DFT results

r²SCAN+rVV10 run on (111) surface of CdF2, reaction Cd* + 2 F* + CH3OH(g) → Cd vacancy + CdF(OCH3)(g) + HF(g) at a top Cd atom (originally bonded to 7 F), 1.50 nm² surface cell (remark: this method missed its lab check on which materials etch) finished: energy of the overall reaction per atom removed = 5.18 eV
ωB97M-V//r²SCAN+rVV10 run on GaF3(01-12) with an extra GaF3 formula unit, reaction Ga* + 3 F* + 3 C2H6(g) → Ga(C2H5)3(g) + 3 HF(g) at the added Ga atom (originally bonded to 6 F), 2.01 nm² surface cell (remark: r2SCAN+rVV10 missed its lab check on which materials etch) finished: energy of the overall reaction per atom removed = 5.80 eV
RPBE//r²SCAN+rVV10 run on ZnF2(110) with an extra ZnF2 formula unit, reaction Zn* + 2 F* + 2 CH3OH(g) → Zn(OCH3)2(g) + 2 HF(g) at the added Zn atom (originally bonded to 5 F), 1.65 nm² surface cell (remark: r2SCAN+rVV10 missed its lab check on which materials etch) finished: energy of the overall reaction per atom removed = 1.55 eV
r²SCAN+rVV10 run on CrF3 (bulk) in R-3c, etch reaction CrF3(s) + CH4(g) → CrF2(CH3)(g) + HF(g) finished: energy of the overall reaction per atom removed = 5.20 eV
RPBE//r²SCAN+rVV10 run on CuCl2(001), reaction Cu* + 2 Cl* + CNCH3(g) → Cu vacancy + CuCl2(CNCH3)(g) at a top Cu atom (originally bonded to 4 Cl), 1.67 nm² cell (remark: not checked against measurements; a lower magnetic state may exist; its electronic state is in doubt) finished: energy of the overall reaction per atom removed = 0.24 eV
ωB97M-V//r²SCAN+rVV10 run on ScF3(100) at its fivefold site, reaction Sc* + 3 F* + 2 THF(g) → Sc vacancy + ScF3(THF)2(g) at a top Sc atom (originally bonded to 5 F), 1.62 nm² surface cell (remark: not checked against measurements; includes a rearrangement of the surface; the vacancy's form may be peculiar to r2SCAN+rVV10) finished: energy of the overall reaction per atom removed = 2.93 eV
HSE06-D3(BJ)//r²SCAN+rVV10 run on CaF2 (bulk) in Fm-3m, etch reaction CaF2(s) + PMe3(g) → CaF2(PMe3)(g) (remark: only r2SCAN+rVV10 has a lab check's verdict) finished: energy of the overall reaction per atom removed = 3.67 eV
RPBE//r²SCAN+rVV10 run on BaF2 (bulk) in Fm-3m, etch reaction BaF2(s) + HCOOH(g) → BaF(HCOO)(g) + HF(g) (remark: only r2SCAN+rVV10 has a lab check's verdict) finished: energy of the overall reaction per atom removed = 2.65 eV
HSE06-D3(BJ)//r²SCAN+rVV10 run on CoO(100) at zero adsorbate coverage, reaction Co* + 2 HCl(g) + 2 NH3(g) → Co vacancy holding 2 H + CoCl2(NH3)2(g) at a top Co atom (originally bonded to 5 O), 1.42 nm² surface cell (remark: not checked against measurements; a structure isn't fully relaxed; another spin state is close in energy) finished: energy of the overall reaction per atom removed = -2.03 eV
RPBE//r²SCAN+rVV10 run on β-ZrF4(100) bearing one additional ZrF4 unit, reaction Zr* + 4 F* + 4 Si(CH3)3(OCH3)(g) → Zr(OCH3)4(g) + 4 SiF(CH3)3(g) at the added Zr atom (originally bonded to 6 F), 1.54 nm² surface cell (remark: r2SCAN+rVV10 missed its lab check on which materials etch) finished: energy of the overall reaction per atom removed = -0.54 eV
r²SCAN+rVV10 run on α-AlF3 (01-12) surface with one additional AlF3 unit on it, reaction Al* + 3 F* + 2 THF(g) → AlF3(THF)2(g) at the added Al atom (originally bonded to 5 F), 1.92 nm² surface cell (remark: not checked against measurements) finished: energy of the overall reaction per atom removed = 0.88 eV
HSE06-D3(BJ)//r²SCAN+rVV10 run on β-ZrF4 (-111) surface, reaction Zr* + 4 F* + 2 NH3(g) → Zr vacancy + ZrF4(NH3)2(g) at a top Zr atom (originally bonded to 6 F), 1.80 nm² surface cell (remark: not checked against measurements) finished: energy of the overall reaction per atom removed = 0.63 eV
r²SCAN+rVV10 run on α-Al2O3(0001) slab with a fluorinated surface holding 10.2 F per nm², reaction Al* + 3 F* + 2 N2H4(g) → Al vacancy + AlF3(N2H4)2(g) at a top Al atom (originally bonded to 3 F and 3 O), rebuilt surface geometry, in-plane cell area 1.37 nm² (remark: not checked against measurements; the surface has many rebuilt forms, and lower ones may exist) finished: energy of the overall reaction per atom removed = 1.77 eV
ωB97M-V//r²SCAN+rVV10 run on (01-12) surface of InF3, reaction In* + 3 F* + 3 Htfac(g) → In vacancy + In(tfac)3(g) + 3 HF(g) (tfac = trifluoroacetylacetonate) at a top In atom (originally bonded to 6 F), 1.17 nm² surface cell (remark: r2SCAN+rVV10 missed its lab check on which materials etch) finished: energy of the overall reaction per atom removed = 2.93 eV
RPBE//r²SCAN+rVV10 run on Rh(s) in Fm-3m, etch reaction Rh(s) + 3 Hacac(g) → Rh(acac)3(g) + 1.5 H2(g) (remark: only r2SCAN+rVV10 has a lab check's verdict) finished: energy of the overall reaction per atom removed = 1.31 eV
r²SCAN+rVV10 run on CuCl(110), reaction Cu* + Cl* + CH3SH(g) → Cu vacancy + Cu(SCH3)(g) + HCl(g) at a top Cu atom (originally bonded to 3 Cl), 1.60 nm² cell (remark: this method missed its lab check on which materials etch; the whole slab distorted, so it may not be the real surface) finished: energy of the overall reaction per atom removed = 3.35 eV